First-principles data

According to DFT-PBE, monoclinic Hf4CN3 (C2/m, No. 12) has a density of states within about 0.4 eV of the Fermi energy of 0.264 states/eV per atom.

At the AM05 level, monoclinic TiTa2CN2 (Pm, No. 6) shows a density of states within about 0.4 eV of the Fermi energy of 0.415 states/eV per atom.

At the PBE+D3(BJ) level, monoclinic SnZrSe2S2 (Cm, No. 8) (1/1 SL) shows a density of states within about 0.4 eV of the Fermi energy of 0.194 states/eV per atom.

According to DFT-r2SCAN, cubic SnAgPd2 (Fm-3m, No. 225) has a density of states within about 0.4 eV of the Fermi energy of 0.356 states/eV per atom.

At the DFT-r2SCAN level, CoCuAlAs (Pmn21) shows a density of states within about 0.4 eV of the Fermi energy of 0.419 states/eV per atom.

At the DFT-r2SCAN level, rhombohedral In2B2N2SbAs (R3m, No. 160) (2/2 SL) shows a density of states within about 0.4 eV of the Fermi energy of 0.065 states/eV per atom.

According to WC, FeNi2 (P-6m2) has a density of states within about 0.4 eV of the Fermi energy of 1.167 states/eV per atom, a spin polarization ratio near the Fermi energy of -48.87 % and a largest single-site spin moment (m_max) of 2.478 μB.

According to WC, trigonal NiPdSTe (P3m1, No. 156) has a density of states within about 0.4 eV of the Fermi energy of 0.596 states/eV per atom.

At the DFT-PBEsol level, TaVNb2As2P2 (Pmm2) (1 + 1 superlattice) shows a density of states within about 0.4 eV of the Fermi energy of 0.310 states/eV per atom.

At the DFT-PBE level, monoclinic NiMnFe2B4 (Pm, No. 6) (1/1 SL) shows a density of states within about 0.4 eV of the Fermi energy of 0.568 states/eV per atom, a spin polarization ratio near the Fermi energy of -38.66 % and a largest single-site spin moment (m_max) of 1.418 μB.

At the DFT-r2SCAN level, trigonal HgSiN2 (P3m1, No. 156) (remark: doubtful) shows a density of states within about 0.4 eV of the Fermi energy of 0.079 states/eV per atom.

At the DFT-r2SCAN level, α-Cr shows a density of states within about 0.4 eV of the Fermi energy of 0.659 states/eV per atom, a direction-averaged Drude plasma frequency of 7.210 eV and a ρ_0λ averaged over transport directions of 6.096 10⁻¹⁶ Ω m².